Calculated properties

PW91 run on CdZnO2 (space group P4/mmm), (110) surface, 9.1 Å film finished: calculated bandgap energy = 0.00 eV
PET-MAD-S 1.6 (machine-learned potential) run on monoclinic ordered RuCl1.5Br1.5 (space group Pm), neutral vacancy on the Cl sublattice (site 4 of 6), 32-atom cell, from the pure elements (remark: doubtful: it includes the strain energy of another functional's geometry) finished: formation enthalpy = 2.57 eV
optB88-vdW run on trigonal NbWSSe3 (space group P3m1), neutral vacancy on the Se sublattice (site 2 of 3), 24-atom cell, from the pure elements (remark: doubtful: it includes the strain energy of another functional's geometry) finished: formation enthalpy = 3.21 eV
AM05 run on monoclinic InGaS3(010) (space group Cc), 6.7 Å film (remark: doubtful: it includes the strain energy of another functional's geometry) finished: surface energy = 0.36 J m⁻²